Simulation summary

* bare α-Al2O3(0001), surface Al atom (bonded to 3 O, and to Cl of the adsorbate; 0.5 Å above the adsorbate-free surface's top heavy atom) beside reacted Cl2 (split into Cl (on O) and Cl (on Al)), coverage 0.73 per nm²: HSE06 ΔSCF on r2SCAN+rVV10 geometries (remark: its lab check passed, but had no case like this; its calibration, in a metal, may not carry over; other products may be lower) binding energy E_b of the aluminum 2p3/2 level with respect to the vacuum level of the surface without adsorbates (calibrated to one measured line) 77.71 eV